We ran r2SCAN+U on the nickel tin fluoride NiSnF6 (R-3, no. 148) and found that its elastic constant (C11) is 60.6 GPa, its elastic constant (C12) is -9.0 GPa, its elastic constant (C13) is 28.8 GPa, its elastic constant (C33) is 94.8 GPa, its elastic constant (C44) is 50.3 GPa and its elastic constant (C14) is -22.5 GPa.